Computed values

1. CoLa₈Rh₂Ru (space group P2/m, #10): r2SCAN meta-GGA magnitude of the Ru quadrupole coupling constant 44.8 MHz, maximum ruthenium nuclear quadrupole resonance (NQR) frequency 13.2 MHz, principal EFG component Vzz at the Rh site 3.77 ×10²¹ V/m², rhodium electric field gradient (EFG) asymmetry parameter 0.90
2. As₂BaO₈Sr₂ (space group R-3m, #166): r2SCAN meta-GGA magnitude of the Sr quadrupole coupling constant 37.5 MHz, maximum strontium nuclear quadrupole resonance (NQR) frequency 6.26 MHz, principal EFG component Vzz at the As site -1.18 ×10²¹ V/m², arsenic electric field gradient (EFG) asymmetry parameter 0.00, magnitude of the As quadrupole coupling constant 8.88 MHz, maximum arsenic nuclear quadrupole resonance (NQR) frequency 4.44 MHz
3. MoRuV₃ (space group C2/m, #12): r2SCAN meta-GGA magnitude of the Ru quadrupole coupling constant 18.1 MHz, maximum ruthenium nuclear quadrupole resonance (NQR) frequency 5.43 MHz
4. Ag₂CoF₇Ga (space group Imma, #74): r2SCAN+U magnitude of the Ga quadrupole coupling constant 8.11 MHz, maximum gallium nuclear quadrupole resonance (NQR) frequency 4.15 MHz
5. ZrV2Mn3 (space group P4/mmm): r2SCAN meta-GGA magnitude of the V quadrupole coupling constant 1.08 MHz, maximum vanadium nuclear quadrupole resonance (NQR) frequency 0.232 MHz
6. InNi₂SSe₂ (space group Cc, #9): r2SCAN meta-GGA magnitude of the S quadrupole coupling constant 9.25 MHz, maximum sulfur nuclear quadrupole resonance (NQR) frequency 4.67 MHz
7. Cs2CaCd2Se4 (space group C2/m): r2SCAN+rVV10 magnitude of the Ca quadrupole coupling constant 3.23 MHz, maximum calcium nuclear quadrupole resonance (NQR) frequency 0.689 MHz, principal EFG component Vzz at the Cd site -6.65 ×10²¹ V/m², cadmium electric field gradient (EFG) asymmetry parameter 0.60
8. RbK(OH)Br (space group P21/m): r2SCAN+rVV10 magnitude of the Br quadrupole coupling constant 14.9 MHz, maximum bromine nuclear quadrupole resonance (NQR) frequency 7.53 MHz
9. Ni₂O₈SrV₂ (space group R-3, #148): r2SCAN+U magnitude of the Ni quadrupole coupling constant 1.17 MHz, maximum nickel nuclear quadrupole resonance (NQR) frequency 0.586 MHz, principal EFG component Vzz at the V site -0.20 ×10²¹ V/m², vanadium electric field gradient (EFG) asymmetry parameter 0.00, magnitude of the V quadrupole coupling constant 0.254 MHz, maximum vanadium nuclear quadrupole resonance (NQR) frequency 0.054 MHz
10. CrGaNi₆ (space group P4/mmm, #123): r2SCAN meta-GGA magnitude of the Ga quadrupole coupling constant 0.516 MHz, maximum gallium nuclear quadrupole resonance (NQR) frequency 0.258 MHz
11. PdTiV₂ (space group Ama2, #40): r2SCAN meta-GGA magnitude of the Pd quadrupole coupling constant 16.4 MHz, maximum palladium nuclear quadrupole resonance (NQR) frequency 4.66 MHz
12. EuNaO₆Ti₂ (space group Pmn2₁, #31): r2SCAN meta-GGA magnitude of the Ti quadrupole coupling constant 6.86 MHz, maximum titanium nuclear quadrupole resonance (NQR) frequency 1.43 MHz